Calculated properties

DFT-PBEsol predicts that Ba3ZnSe4 (R-3c) has an elastic constant C33 of 68.27 GPa, an elastic constant C44 of 16.03 GPa, a Poisson's ratio (Hill average) of 0.273, a longitudinal speed of sound in a polycrystal of 3.565 km/s, a transverse speed of sound in a polycrystal of 1.993 km/s and an elastic Debye temperature of 209.6 K. rev-vdW-DF2 predicts that Ta2SiSeTe (P3m1) has an elastic constant C33 of 66.76 GPa, an elastic constant C44 of 18.37 GPa and a Poisson's ratio (Hill average) of 0.250. DFT-PBEsol predicts that Ba5Sn (P4/mmm) has an elastic constant C33 of 11.46 GPa, an elastic constant C44 of 9.15 GPa, a Poisson's ratio (Hill average) of 0.275, a longitudinal speed of sound in a polycrystal of 2.049 km/s, a transverse speed of sound in a polycrystal of 1.142 km/s and an elastic Debye temperature of 102.1 K. DFT-PBEsol gives Cs6BiSbS6 (R3m) an elastic constant C33 of 35.11 GPa, an elastic constant C44 of 7.50 GPa, a median energy of the optical transitions of 5.607 eV, a Poisson's ratio (Hill average) of 0.349, a longitudinal speed of sound in a polycrystal of 2.000 km/s and a transverse speed of sound in a polycrystal of 0.962 km/s. DFT-PBEsol predicts that SrMoO4 (I41/amd) has an elastic constant C33 of 149.8 GPa, an elastic constant C44 of 21.10 GPa, a Poisson's ratio (Hill average) of 0.350, a longitudinal speed of sound in a polycrystal of 4.805 km/s, a transverse speed of sound in a polycrystal of 2.307 km/s and an elastic Debye temperature of 302.8 K. When SrMoO4 (I41/a) is measured, the Poisson's ratio is 0.3, the longitudinal speed of sound is 5.079 km/s (Hill average from single-crystal elastic constants, ultrasonic pulse) and the transverse speed of sound is 2.712 km/s (Hill average from single-crystal elastic constants, ultrasonic pulse). When SrMoO4 (scheelite, I41/a) is measured, the Debye temperature is 252 K (from elastic constants). DFT (r2SCAN) predicts that ZrHfSi (I4/mmm) has an elastic constant C33 of 286.9 GPa, an elastic constant C44 of 79.26 GPa, a Poisson's ratio (Hill average) of 0.283, a longitudinal speed of sound in a polycrystal of 5.047 km/s, a transverse speed of sound in a polycrystal of 2.776 km/s and an elastic Debye temperature of 344.1 K. DFT-PBEsol predicts that Ga3AlBAs5 (R3m) (on the lattice of Ga3AlBP5) has an elastic constant C33 of 241.7 GPa, an elastic constant C44 of 38.39 GPa, a Poisson's ratio (Hill average) of 0.334, a longitudinal speed of sound in a polycrystal of 5.840 km/s, a transverse speed of sound in a polycrystal of 2.915 km/s and an elastic Debye temperature of 368.3 K. r2SCAN+rVV10 gives Hf2TaS5Te (P3m1) an elastic constant C33 of 40.14 GPa, an elastic constant C44 of 11.67 GPa and a Poisson's ratio (Hill average) of 0.228. DFT-PBEsol predicts that Zr3Ti3Sn2Ge (P-62m) has an elastic constant C33 of 160.3 GPa, an elastic constant C44 of 88.71 GPa, a Poisson's ratio (Hill average) of 0.272, a longitudinal speed of sound in a polycrystal of 5.592 km/s, a transverse speed of sound in a polycrystal of 3.130 km/s and an elastic Debye temperature of 386.0 K. vdW-DF3-opt2 gives P2Se3 (P-3m1) an elastic constant C33 of 47.70 GPa, an elastic constant C44 of 9.09 GPa and a Poisson's ratio (Hill average) of 0.277. DFT-PBEsol predicts that ScPd2Al3 (P6/mmm) has an elastic constant C33 of 286.5 GPa, an elastic constant C44 of 71.75 GPa, a Poisson's ratio (Hill average) of 0.264, a longitudinal speed of sound in a polycrystal of 6.238 km/s, a transverse speed of sound in a polycrystal of 3.534 km/s and an elastic Debye temperature of 460.5 K. DFT-PBEsol predicts that Ba2AuO2F (R-3m) has an elastic constant C33 of 43.15 GPa, an elastic constant C44 of 11.14 GPa, a Poisson's ratio (Hill average) of 0.392, a longitudinal speed of sound in a polycrystal of 3.064 km/s, a transverse speed of sound in a polycrystal of 1.290 km/s and an elastic Debye temperature of 155.3 K. HISS predicts that Tl3MnCl5 (I4/mcm) has an elastic constant C33 of 26.78 GPa, an elastic constant C44 of 10.26 GPa, a largest spin moment on one atom of 4.512 μB, a Poisson's ratio (Hill average) of 0.298, a longitudinal speed of sound in a polycrystal of 2.268 km/s and a transverse speed of sound in a polycrystal of 1.218 km/s. hybrid DFT (HSE06) gives Nb2NiAl3 (R-3m) an elastic constant C33 of 341.2 GPa, an elastic constant C44 of 117.0 GPa, a Poisson's ratio (Hill average) of 0.218, a longitudinal speed of sound in a polycrystal of 7.337 km/s, a transverse speed of sound in a polycrystal of 4.408 km/s and an elastic Debye temperature of 592.1 K. DFT (r2SCAN) gives Ti2Rh4Ni2B (I4/mmm) an elastic constant C33 of 333.7 GPa, an elastic constant C44 of 90.29 GPa, a Poisson's ratio (Hill average) of 0.327, a longitudinal speed of sound in a polycrystal of 6.224 km/s, a transverse speed of sound in a polycrystal of 3.154 km/s and an elastic Debye temperature of 452.2 K. DFT-PBEsol gives TiCuSi (P63/mmc) an elastic constant C33 of 204.4 GPa, an elastic constant C44 of 104.0 GPa, a Poisson's ratio (Hill average) of 0.253, a longitudinal speed of sound in a polycrystal of 7.056 km/s, a transverse speed of sound in a polycrystal of 4.057 km/s and an elastic Debye temperature of 565.6 K. DFT-PBEsol predicts that Hg2BeTe3 (I4/mmm) has an elastic constant C33 of 94.37 GPa, an elastic constant C44 of 16.31 GPa, a Poisson's ratio (Hill average) of 0.336, a longitudinal speed of sound in a polycrystal of 3.171 km/s, a transverse speed of sound in a polycrystal of 1.578 km/s and an elastic Debye temperature of 181.1 K. DFT-PBEsol predicts that Mg2PdAl (P63/mmc) has an elastic constant C33 of 124.2 GPa, an elastic constant C44 of 46.94 GPa, a Poisson's ratio (Hill average) of 0.264, a longitudinal speed of sound in a polycrystal of 5.786 km/s, a transverse speed of sound in a polycrystal of 3.275 km/s and an elastic Debye temperature of 415.2 K. DFT (r2SCAN) gives Sc5C3N (P63mc) an elastic constant C33 of 179.4 GPa, an elastic constant C44 of 42.68 GPa, a Poisson's ratio (Hill average) of 0.355, a longitudinal speed of sound in a polycrystal of 7.431 km/s, a transverse speed of sound in a polycrystal of 3.527 km/s and an elastic Debye temperature of 472.1 K. DFT-PBEsol gives Ta2MnIn (P4/mmm) an elastic constant C33 of 265.4 GPa, an elastic constant C44 of 47.17 GPa, a Poisson's ratio (Hill average) of 0.319, a longitudinal speed of sound in a polycrystal of 4.500 km/s, a transverse speed of sound in a polycrystal of 2.318 km/s and an elastic Debye temperature of 302.9 K. DFT (r2SCAN) predicts that Mo4Al (I4/m) has an elastic constant C33 of 389.3 GPa, an elastic constant C44 of 124.4 GPa, a Poisson's ratio (Hill average) of 0.288, a longitudinal speed of sound in a polycrystal of 6.606 km/s, a transverse speed of sound in a polycrystal of 3.607 km/s and an elastic Debye temperature of 481.1 K. DFT-PBEsol gives CaCoCuSi2 (I-4m2) an elastic constant C33 of 184.4 GPa, an elastic constant C44 of 69.94 GPa, a Poisson's ratio (Hill average) of 0.279, a longitudinal speed of sound in a polycrystal of 6.320 km/s, a transverse speed of sound in a polycrystal of 3.498 km/s and an elastic Debye temperature of 469.1 K. DFT-PBEsol gives ZrPd5Zn (P4/mmm) (remark: doubtful) an elastic constant C33 of 199.2 GPa. DFT-PBEsol predicts that Cu8Ga (I4/mmm) has an elastic constant C33 of 197.3 GPa, an elastic constant C44 of 83.18 GPa, a Poisson's ratio (Hill average) of 0.352, a longitudinal speed of sound in a polycrystal of 5.025 km/s, a transverse speed of sound in a polycrystal of 2.399 km/s and an elastic Debye temperature of 354.6 K.